Computed values

Q: What does r²SCAN-D4/SMD//B3LYP-D4 give for NH$_{3}$-assisted hydrolysis of the Si–O bond in the SiO$_{2}$ cluster model Si(OSiH$_{3}$)(OH)$_{2}$-OSiH$_{3}$ in aqueous solution (3 added explicit waters, c(etchant) = 1 mol/L, along the associative path) (remark: this method missed its lab check)?
A: The Gibbs free energy of association of the separated reactants into the reactant complex at 25 °C is -0.6 kJ/mol, the Gibbs free energy of the first transition state (Si-O bond formation and H transfer) relative to the separated reactants at 25 °C is 42.3 kJ/mol, the ΔG$_{IM}$ relative to the sum of the isolated reactants (adduct intermediate, T = 25 °C) is 28.2 kJ/mol, the G$_{rel}$(TS2) at 25 °C (Si–O bond rupture, isolated reactants = 0) is 57.4 kJ/mol and the free energy of the product complex with respect to the isolated reactants at 25 °C is 3.6 kJ/mol.

Task: estimate the LC-ωPBE-D3(BJ)/SMD//B3LYP-D4 result for F⁻ attack on a Si(OH)F$_{2}$-OSi(OH)$_{3}$ cluster representing SiO$_{2}$ with Si–O bond rupture in aqueous medium (3 added explicit waters, c(etchant) = 1 mol/L, along the associative path) (remark: this method missed its lab check).
Answer: Gibbs free energy of association of the separated reactants into the reactant complex at 25 °C -6.5 kJ/mol, free energy of the Si–F bond-forming transition state TS1 relative to the isolated reactants at 25 °C 15.7 kJ/mol, ΔG of the first intermediate (adduct) vs. separated reactants at 25 °C -20.8 kJ/mol, Gibbs free energy of TS2 (Si–O bond formation) relative to the separated reactants at 25 °C 19.1 kJ/mol, G(INT2, adduct) − G(separated reactants) at 25 °C 11.9 kJ/mol and Gibbs energy ΔG at 25 °C of the third TS referenced to the separated reactants (Si–O bond rupture accompanied by 3 hydrogen transfers) 45.8 kJ/mol

Q: What does r²SCAN-D4/SMD//B3LYP-D4 give for the Si–N bond-breaking reaction between HF$_{2}$⁻ and a cluster mimicking silicon nitride (Si(NH$_{2}$)F$_{2}$-NHSiH$_{3}$) under aqueous conditions (3 added explicit waters, c(etchant) = 1 mol/L, along the associative path) (remark: this method missed its lab check)?
A: The Gibbs free energy of association of the separated reactants into the reactant complex at 25 °C is 20.8 kJ/mol, the Gibbs free energy of the first transition state (Si-F bond formation and H transfer) relative to the separated reactants at 25 °C is 27.0 kJ/mol, the ΔG of the first intermediate (adduct) vs. separated reactants at 25 °C is -10.8 kJ/mol, the relative Gibbs energy of TS2 (2 H transfers, 25 °C, separated reactants = 0) is 11.2 kJ/mol, the G(INT2, adduct) − G(separated reactants) at 25 °C is -11.9 kJ/mol and the free energy of the product complex with respect to the isolated reactants at 25 °C is -98.6 kJ/mol.

Task: estimate the r²SCAN-D4/SMD//B3LYP-D4 result for the aqueous cleavage of the Si-H bond of Si(SiH3)3-H (a cluster model of silicon) by HF with HCl (3 further explicit waters, etchant at 1 mol/L, its parts already together, direct path with no adduct) (remark: this method missed its lab check).
Answer: Gibbs free energy of association of the separated reactants into the reactant complex at 25 °C 29.4 kJ/mol, ΔG‡ vs. separated reactants (Si–F formation, Si–H cleavage, 2 H transfers, 25 °C) 101.4 kJ/mol and free energy of the product complex with respect to the isolated reactants at 25 °C -28.9 kJ/mol

Q: What does r²SCAN-D4/SMD//B3LYP-D4 give for the acid-hydrolytic rupture of the Si–N linkage of Si(NHSiH$_{3}$)$_{2}$(NH$_{2}$)-NHSiH$_{3}$ (a molecular model of silicon nitride) by H$_{3}$O⁺ in aqueous media (3 added explicit waters, c(etchant) = 1 mol/L, along the associative path) (remark: this method missed its lab check)?
A: The Gibbs free energy of association of the separated reactants into the reactant complex at 25 °C is -16.6 kJ/mol, the ΔG of the first intermediate (adduct) vs. separated reactants at 25 °C is -1.5 kJ/mol, the G(INT2, adduct) − G(separated reactants) at 25 °C is 6.8 kJ/mol, the Gibbs free energy change at 25 °C from the isolated reactants to the third transition state (transfer of hydrogen) is 3.2 kJ/mol, the relative free energy ΔG of the adduct INT3 at 25 °C with the separated reactants as reference is -25.8 kJ/mol and the Gibbs free energy of the fourth transition state (Si-N bond cleavage) relative to the separated reactants at 25 °C is -18.4 kJ/mol.

Q: What does PBE0-D3(BJ)/SMD//B3LYP-D4 give for the Si-N hydrolysis reaction, assisted by H$_{2}$PO$_{4}$⁻, in aqueous etching of silicon nitride (modeled as a Si(NHSiH$_{3}$)$_{2}$F-NHSiH$_{3}$ cluster) (3 added explicit waters, c(etchant) = 1 mol/L, along the associative path) (remark: this method missed its lab check)?
A: The Gibbs free energy of association of the separated reactants into the reactant complex at 25 °C is 24.1 kJ/mol, the free energy of the Si–O bond-forming transition state TS1 relative to the isolated reactants at 25 °C is 43.4 kJ/mol, the ΔG of the first intermediate (adduct) vs. separated reactants at 25 °C is 33.5 kJ/mol, the Gibbs free energy of the second transition state (H transfer) relative to the separated reactants at 25 °C is 38.9 kJ/mol, the G(INT2, adduct) − G(separated reactants) at 25 °C is 38.0 kJ/mol and the Gibbs free energy change at 25 °C from the isolated reactants to the third transition state (transfer of hydrogen) is 39.4 kJ/mol.

Task: estimate the DLPNO-CCSD(T)/CBS//B3LYP-D4 plus ωB97M-V/SMD solvation result for the Si(NH$_{2}$)F$_{2}$-NHSiH$_{3}$ + H2O reaction in aqueous solution (Si–N cleavage, silicon nitride cluster model) (associative reaction in pure water with 3 more waters included explicitly) (remark: this method missed its lab check).
Answer: Gibbs free energy of association of the separated reactants into the reactant complex at 25 °C 22.6 kJ/mol, free energy of the Si–O bond-forming transition state TS1 relative to the isolated reactants at 25 °C 39.7 kJ/mol, ΔG of the first intermediate (adduct) vs. separated reactants at 25 °C 27.6 kJ/mol, Gibbs free energy of the second transition state (H transfer) relative to the separated reactants at 25 °C 49.9 kJ/mol, G(INT2, adduct) − G(separated reactants) at 25 °C 45.5 kJ/mol and relative free energy ΔG of the adduct INT3 at 25 °C with the separated reactants as reference -32.3 kJ/mol

Task: estimate the LC-ωPBE-D3(BJ)/SMD//B3LYP-D4 result for the aqueous cleavage of the Si-H bond of SiH(SiH3)2-H (a cluster model of silicon) by HF2⁻ with NH4⁺ (microsolvated by 3 additional H2O, c(preassociated etchant) = 1 mol/L, associative path) (remark: this method missed its lab check).
Answer: Gibbs free energy of association of the separated reactants into the reactant complex at 25 °C 28.7 kJ/mol, relative Gibbs free energy of TS1 (Si-F bond forming and 2 H transfers, 25 °C, separated reactants set to zero) 75.8 kJ/mol, ΔG$_{IM}$ relative to the sum of the isolated reactants (adduct intermediate, T = 25 °C) 72.7 kJ/mol, Gibbs free energy of TS2 (Si–H bond cleavage with H transfer) relative to the separated reactants at 25 °C 87.7 kJ/mol and free energy of the product complex with respect to the isolated reactants at 25 °C -31.5 kJ/mol

Task: estimate the LC-ωPBE-D3(BJ)/SMD//B3LYP-D4 result for the wet-etch step in which aqueous OH⁻ breaks the Si-H bond of SiGe (modeled as the cluster Si(GeH$_{3}$)(SiH$_{3}$)$_{2}$-H) (3 added explicit waters, c(etchant) = 1 mol/L, along the associative path) (remark: this method missed its lab check).
Answer: Gibbs free energy of association of the separated reactants into the reactant complex at 25 °C 32.2 kJ/mol, free energy of the Si–O bond-forming transition state TS1 relative to the isolated reactants at 25 °C 62.0 kJ/mol, ΔG$_{IM}$ relative to the sum of the isolated reactants (adduct intermediate, T = 25 °C) 42.1 kJ/mol, Gibbs free energy of TS2 (Si–H bond cleavage with H transfer) relative to the separated reactants at 25 °C 87.6 kJ/mol and free energy of the product complex with respect to the isolated reactants at 25 °C -46.2 kJ/mol

Q: What does PBE0-D3(BJ)/SMD//B3LYP-D4 give for the aqueous cleavage of the Si-O bond of Si(OSiH3)F2-OSiH3 (a cluster model of SiO2) by water (helped by NH4⁺) (3 added explicit waters, c(etchant) = 1 mol/L, along the associative path) (remark: this method missed its lab check)?
A: The Gibbs free energy of association of the separated reactants into the reactant complex at 25 °C is 39.4 kJ/mol, the free energy of the Si–O bond-forming transition state TS1 relative to the isolated reactants at 25 °C is 52.2 kJ/mol, the ΔG of the first intermediate (adduct) vs. separated reactants at 25 °C is 44.4 kJ/mol, the Gibbs free energy of the second transition state (H transfer) relative to the separated reactants at 25 °C is 44.7 kJ/mol, the G(INT2, adduct) − G(separated reactants) at 25 °C is 40.6 kJ/mol and the relative free energy ΔG of the adduct INT3 at 25 °C with the separated reactants as reference is 51.6 kJ/mol.

Q: What does LC-ωPBE-D3(BJ)/SMD//B3LYP-D4 give for the aqueous cleavage of the Al-O bond of Al(OH)2(H2O)-OSi(OH)3 (a cluster model of a silicate of Al) by HF2⁻ with NH4⁺ (3 extra explicit H2O, [preassociated etchant] = 1 M, via initial coordination of the entering group to the metal) (remark: this method missed its lab check; includes the metal's uptake of water; the metal may hold too few waters; forms with a further bridge, which can be much lower, were left out)?
A: The Gibbs free energy of association of the separated reactants into the reactant complex at 25 °C is -21.0 kJ/mol, the Gibbs free energy of the first transition state (Al-F bond formation and H transfer) relative to the separated reactants at 25 °C is 3.1 kJ/mol, the relative Gibbs energy of intermediate 1 (bond intact, new group other than H2O on the metal center, 25 °C, separated reactants = 0) is -46.5 kJ/mol, the Gibbs free energy of TS2 (Al–F bond formation) relative to the separated reactants at 25 °C is -23.8 kJ/mol, the ΔG of the second intermediate vs. separated reactants (bond intact, new ligand other than H2O on the metal, 25 °C) is -80.6 kJ/mol and the Gibbs free energy change at 25 °C from the isolated reactants to the third transition state (transfer of hydrogen) is -25.8 kJ/mol.

Q: What does PBE0-D3(BJ)/SMD//B3LYP-D4 give for F⁻ attack on a Si(OH)$_{3}$-OSi(OH)$_{3}$ cluster representing SiO$_{2}$ with Si–O bond rupture in aqueous medium (2 added explicit waters, c(etchant) = 1 mol/L, along the associative path) (remark: this method missed its lab check)?
A: The Gibbs free energy of association of the separated reactants into the reactant complex at 25 °C is -27.8 kJ/mol, the free energy of the Si–F bond-forming transition state TS1 relative to the isolated reactants at 25 °C is 16.9 kJ/mol, the ΔG$_{IM}$ relative to the sum of the isolated reactants (adduct intermediate, T = 25 °C) is -2.3 kJ/mol, the G$_{rel}$(TS2) at 25 °C (Si–O bond rupture, isolated reactants = 0) is 38.2 kJ/mol and the free energy of the product complex with respect to the isolated reactants at 25 °C is 4.4 kJ/mol.

Task: estimate the PBE0-D3(BJ)/SMD//B3LYP-D4 result for the aqueous cleavage of the Si-N bond of Si(NHSiH3)2F-NHSiH3 (a cluster model of silicon nitride) by H2O2 (keeping its O-O bond) (3 further explicit waters, etchant at 1 mol/L, associative path) (remark: this method missed its lab check).
Answer: Gibbs free energy of association of the separated reactants into the reactant complex at 25 °C 26.0 kJ/mol, ΔG of the first intermediate (adduct) vs. separated reactants at 25 °C 66.6 kJ/mol, G(INT2, adduct) − G(separated reactants) at 25 °C 33.7 kJ/mol, relative free energy ΔG of the adduct INT3 at 25 °C with the separated reactants as reference 30.9 kJ/mol, ΔG(TS3, Si–N cleavage) vs. separated reactants at 25 °C 45.5 kJ/mol and free energy of the product complex with respect to the isolated reactants at 25 °C 3.5 kJ/mol

Task: estimate the DLPNO-CCSD(T)/CBS//B3LYP-D4 plus ωB97M-V/SMD solvation result for Si–N bond cleavage by F⁻ in the silicon nitride cluster model Si(OH)$_{3}$-NH$_{2}$ in aqueous solution (1 further explicit water, etchant at 1 mol/L, associative path) (remark: this method missed its lab check; with so few waters the separated reactants lie too high, so the etchant seems too reactive).
Answer: Gibbs free energy of association of the separated reactants into the reactant complex at 25 °C -9.9 kJ/mol, free energy of the Si–F bond-forming transition state TS1 relative to the isolated reactants at 25 °C 9.0 kJ/mol, ΔG of the first intermediate (adduct) vs. separated reactants at 25 °C -8.7 kJ/mol, Gibbs free energy of the second transition state (H transfer) relative to the separated reactants at 25 °C 13.4 kJ/mol, G(INT2, adduct) − G(separated reactants) at 25 °C 4.8 kJ/mol and relative free energy ΔG of the adduct INT3 at 25 °C with the separated reactants as reference -5.2 kJ/mol

Q: What does LC-ωPBE-D3(BJ)/SMD//B3LYP-D4 give for the aqueous cleavage of the Mo-O bond of MoO2(OH)-OMoO2OH (a cluster model of MoO3) by acid hydrolysis with H3O⁺ (3 further explicit waters, etchant at 1 mol/L, hydrolysis) (remark: this method missed its lab check; probably too high, as the hydronium must stay beside the bond; includes the metal's uptake of water; the metal may hold too few waters; forms with a further bridge, which can be much lower, were left out)?
A: The Gibbs free energy of association of the separated reactants into the reactant complex at 25 °C is 33.2 kJ/mol and the free energy of the product complex with respect to the isolated reactants at 25 °C is 55.6 kJ/mol.

Task: estimate the PBE0-D3(BJ)/SMD//B3LYP-D4 result for the aqueous cleavage of the Si-H bond of Si(OH)-H on an edge of a ten-atom cage cut from silicon and capped with H, as on a (100) face (a cluster model of silicon) by HF2⁻ (3 added explicit waters, c(etchant) = 1 mol/L, along the associative path) (remark: this method missed its lab check).
Answer: Gibbs free energy of association of the separated reactants into the reactant complex at 25 °C 16.2 kJ/mol, relative Gibbs free energy of TS1 (Si-F bond forming and 2 H transfers, 25 °C, separated reactants set to zero) 58.2 kJ/mol, ΔG$_{IM}$ relative to the sum of the isolated reactants (adduct intermediate, T = 25 °C) 46.5 kJ/mol, relative Gibbs free energy of transition state 2 at 25 °C (Si–H bond cleavage plus 2 H transfers, separated reactants = 0) 74.4 kJ/mol and free energy of the product complex with respect to the isolated reactants at 25 °C -56.1 kJ/mol